DFT results

crystal	symmetry	functional	ΔEf [eV per atom]
Y4PtGa12	No. 229	DFT-PBE	-0.63